* GaAs(110) with all Ga on-top sites singly occupied by OH and all As on-top sites by H, band of the bend of OH bonded to Ga (the lower in wavenumber of 2 such; 2 modes per cell) at the reacting site after the step O-H* + MoO2Cl2 → O-MoO2Cl* + HCl, 1.4 nm² cell: r2SCAN+rVV10 (remark: the product may have lower forms) harmonic wavenumber of the band's lowest mode 830 cm-1, harmonic wavenumber of the band's highest mode 855 cm-1
* IrAl (No. 221), Cu_{Ir}: optB86b-vdW on r2SCAN geometries (remark: not checked against measurements; may not be converged with the cell's size) solution energy (against bulk Cu and bulk Ir) 1.18 eV
* a-In-Ga-O (cation ratio In:Ga = 1:2), O atom (bonded to 2 In and 1 Ga; 3.53 Å from the defect) at an O vacancy (charge +2; the missing O was bonded to 1 In and 2 Ga; nearest metals Ga at 2.4 Å, In at 2.5 Å, Ga at 2.5 Å, In at 3.1 Å and Ga at 3.6 Å): HSE06 on r2SCAN geometries (remark: such values missed their lab check; a learned potential made the glass; includes a lasting rearrangement of the glass) quadrupole coupling C_Q of ¹⁷O 5.63 MHz
* Si(001)–Si4O5N2 interface, O atom (bonded to 2 Si at 1.61 to 1.67 Å with an angle of 168°; 4.8 Å from the defect's centre; 0.5 Å into the amorphous Si4O5N2 from the interface) at an O vacancy with added H (charge -1; 2.1 Å into the amorphous Si4O5N2 from the interface) in a stack: HSE06 ΔSCF (remark: atoms' shifts narrowly missed their lab check; one small model of the interface) core-level O 1s binding-energy shift (relative to the same atom without the defect) -0.49 eV
* the reaction SiH3Cl* → SiH2Cl* + H* on Si-terminated tetragonal MoSi2(112) precovered with 6.5 Br per nm², 1.24 nm² cell: r2SCAN+rVV10//rev-vdW-DF2 (remark: not checked against measurements; the surface itself rearranges; the layer rearranges into a higher form than its reference, and a lower one may exist; the layer has a lower arrangement that the search missed) reaction energy (each species adsorbed separately) 0.01 eV
* zinc-blende ZnS (No. 216), Cr_{Zn}: DD-RSH-CAM distance from the Cr atom to its nearest neighbour, S (charge +1) 2.30 Å, displacement of the Cr atom from the lattice site (charge +1) 0.11 Å, distance from the Cr atom to its nearest neighbour, S (charge 0) 2.38 Å, displacement of the Cr atom from the lattice site (charge 0) 0.02 Å, distance from the Cr atom to its nearest neighbour, S (charge -1) 2.43 Å, displacement of the Cr atom from the lattice site (charge -1) 0.01 Å
* rutile-structured SnO2(110) after surface fluorination to 9.3 F/nm², ligand transfer F* + Si(CH3)4 → CH3* + SiF(CH3)3, which hands CH3 to a top Sn atom (originally bonded to 5 O and 1 F), 1.29 nm² cell: ωB97M-V//r2SCAN+rVV10 (remark: not checked against measurements; sensitive to the slab's thickness) reaction energy (from the separated reactants to the separated products, in the surface's lowest form found) -1.21 eV
* a-Ga-Zn-O (cation ratio Ga:Zn = 1:5), Zn atom (bonded to 4 O at 1.93 to 2.14 Å), defect-free, quenched sample 5: HSE06 on r2SCAN geometries (remark: such values missed their lab check; a learned potential made the glass) quadrupole coupling C_Q of ⁶⁷Zn 22.0 MHz